DFT results

At the r2SCAN level, wurtzite-stannite MgCu2SiSe4 ([010], [100] shear strain component = +6.75%) shows a mean distance to the closest neighbouring atom of 2.357 angstrom, a minimum first-shell coordination distance d_min of Si of 2.289 angstrom and a longest Si–neighbour distance in the first coordination sphere of 2.310 angstrom.